First-principles data

When I trapped at a vacancy of N in Ti2N in P42/mnm (I next to 8 Ti and 3 N, host Ti displaced off the lattice sites) is calculated with DFT (r2SCAN), the Bader charge of I is -1.01 e and the Bader volume of I is 23.5 Å³.
We ran DFT (r2SCAN) on a hydroxyl's H at an O vacancy holding two H (charge +2) in amorphous In-Ga-Zn-O (In:Ga:Zn = 10:1:1) (remark: such values missed their lab check, which had only other elements; a learned potential made the glass; some sites include a lasting rearrangement of the glass) and found that its size of the quadrupole coupling C_Q of ²H (mean over 7 sites) is 0.250 MHz, its size of the quadrupole coupling C_Q of ²H (lowest of 7 sites) is 0.127 MHz, its size of the quadrupole coupling C_Q of ²H (highest of 7 sites) is 0.301 MHz and its scatter (1σ) of the size of the quadrupole coupling C_Q of ²H (over 7 sites) is 0.064 MHz.